DFT results

According to rVV10, a Cu(i)⁰ center in rhombohedral GeBiSbS4 (space group No. 160) (cell size N_atoms = 28) has a largest shift of a host atom of 0.261 Å. At the PBEsol level, a neutral C interstitial in SnSi5C6 (space group P3m1) (48-atom cell) shows a largest shift of a host atom of 0.518 Å. At the PBEsol level, a Va(O)⁰ center (site 2 of 4) in monoclinic Si3CO8 (space group No. 5) (cell size N_atoms = 24) shows a largest shift of a host atom of 0.643 Å. According to PBEsol, a Li(i)⁰ center in sphalerite ZnSe (cell size N_atoms = 32) has a largest shift of a host atom of 0.072 Å. According to PBEsol, a Ge(Si)⁰ center (next to 2 C) in monoclinic Ge3Si2C (space group No. 8) (cell size N_atoms = 36) has a largest shift of a host atom of 0.105 Å. According to PBE+D3(BJ), a H(i)⁰ center in nevskite (BiSe) (cell size N_atoms = 36) has a largest shift of a host atom of 0.213 Å. According to PBE, a Cd(i)⁰ center in trigonal Cd3S2Se (space group No. 156) (cell size N_atoms = 24) has a largest shift of a host atom of 0.311 Å. At the r2SCAN level, a Cd(i)⁰ center in monoclinic Mg2CdZn2O5 (space group No. 8) (cell size N_atoms = 30) shows a largest shift of a host atom of 2.392 Å. According to PBEsol, an O(i)⁰ center in tetragonal Co2Sb (space group No. 129) (cell size N_atoms = 24) has a largest shift of a host atom of 0.196 Å. According to PBE, a Li(i)⁰ center in tetragonal ZnCr2O4 (space group No. 141) (cell size N_atoms = 28) has a largest shift of a host atom of 0.325 Å. According to rev-vdW-DF2, a Li(i)⁰ center in tetragonal PbO (cell size N_atoms = 32) has a largest shift of a host atom of 0.245 Å. At the PBEsol level, a neutral As interstitial in Ga2AlAs3 (space group P3m1) (24-atom cell) shows a largest shift of a host atom of 0.990 Å. At the PBEsol level, an As(i)⁰ center in triclinic Ga2Al3As3Sb2 (space group No. 1) (cell size N_atoms = 30) shows a largest shift of a host atom of 1.425 Å. According to PBEsol, a B(i)⁰ center in tetragonal Ni6TlAlN2 (space group No. 123) (cell size N_atoms = 40) has a largest shift of a host atom of 1.328 Å. At the PBE+D3(BJ) level, a S(i)⁰ center in hexagonal Al2SeS (space group No. 187) (cell size N_atoms = 72) shows a largest shift of a host atom of 0.745 Å. According to rev-vdW-DF2, a neutral F interstitial in WMoSeTe3 (space group P3m1) (24-atom cell) has a largest shift of a host atom of 0.396 Å. According to PBE, a Li(i)⁰ center in orthorhombic SiGe (space group No. 44) (-1.2% biaxial strain in the (110) plane, 32-atom supercell) has a largest shift of a host atom of 0.087 Å. According to r2SCAN, a Zn(i)⁰ center in monoclinic MgZnO2 (space group No. 8) (cell size N_atoms = 36) has a largest shift of a host atom of 0.919 Å. According to PBE+D3(BJ), a H(i)⁰ center in rhombohedral Sb2Se3 (cell size N_atoms = 35) has a largest shift of a host atom of 0.146 Å. According to PBE, a N(i)⁰ center in trigonal Pd6GeSi2 (space group No. 143) (cell size N_atoms = 27) has a largest shift of a host atom of 0.393 Å. At the r2SCAN level, a neutral He interstitial in sillimanite (Al2SiO5) (space group Pnma) (32-atom cell) shows a largest shift of a host atom of 0.200 Å. At the PBE level, a Ti(i)⁰ center in trigonal K2TiF6 (space group No. 147) (cell size N_atoms = 27) shows a largest shift of a host atom of 0.202 Å. At the PBE level, a Sn(i)⁰ center in rhombohedral Si4Ge3Sn (space group No. 160) (cell size N_atoms = 32) shows a largest shift of a host atom of 2.135 Å. According to PBE, a Va(O)⁰ center (site 2 of 4) in monoclinic Na2MgSiO4 (space group No. 7) (cell size N_atoms = 32) has a largest shift of a host atom of 0.139 Å.